Computed values

## FeSi in P21/c
r²SCAN results
shortest distance from Si to its first shell of neighbours: 2.298 Å
longest distance from Si to its first shell of neighbours: 2.781 Å

## PdSiSe3 in C2/m
r²SCAN+rVV10 results
shortest distance from Si to its first shell of neighbours: 2.283 Å
longest distance from Si to its first shell of neighbours: 2.305 Å

## SiO2 in C2
PBEsol results
shortest distance from Si to its first shell of neighbours: 1.620 Å
longest distance from Si to its first shell of neighbours: 1.652 Å

## MgSiO3 in P2_1/c
r²SCAN results
shortest distance from Si to its first shell of neighbours: 1.584 Å
longest distance from Si to its first shell of neighbours: 1.681 Å

## Y6Si2PTe3 in C2/m
r²SCAN results
shortest distance from Si to its first shell of neighbours: 2.840 Å
longest distance from Si to its first shell of neighbours: 2.893 Å

## Si2H2Cl4 in P2_1/c
HSE06+D3 results
shortest distance from Si to its first shell of neighbours: 1.474 Å
longest distance from Si to its first shell of neighbours: 1.474 Å

## GeCl3F3Si in C2/m
HSE06+D3 results
shortest distance from Si to its first shell of neighbours: 2.007 Å
longest distance from Si to its first shell of neighbours: 2.011 Å

## Si5Ge3C2 in Cm
r²SCAN results
shortest distance from Si to its first shell of neighbours: 1.911 Å
longest distance from Si to its first shell of neighbours: 2.352 Å